4H-SiC, complex formed by a substitutional As impurity at the Si site and a substitutional F impurity at the C site, 4H polytype, charge +1, spin 1/2, on the hexagonal site of Si and the quasi-cubic site of C, about C1 symmetry, nucleus: F with 2 Si at 1.77 Å, part of the defect, 2.59 Å from the atom with the most spin; r2SCAN on HSE06 geometries (remark: in a test radical the isotropic part was over 25% off the all-electron value); isotropic ¹⁹F hyperfine coupling a 409 MHz; axial ¹⁹F hyperfine coupling b (A∥ = a + 2b) 38.5 MHz
m-HfO$_2$, complex formed by a substitutional C impurity at the O site and a substitutional Ta impurity at the Hf site, charge -2, spin 1/2, on the O site with 4 Hf at a mean 2.20 Å, about C1 symmetry, nucleus: Hf with 7 O at 2.05 to 2.27 Å, 3.4 Å from the atom with the most spin; r2SCAN on HSE06 geometries (remark: hardly checked against measurements for such a metal; the isotropic part lacks core polarization); isotropic ¹⁷⁷Hf hyperfine coupling a 7.89 MHz; axial ¹⁷⁷Hf hyperfine coupling b (A∥ = a + 2b) -0.30 MHz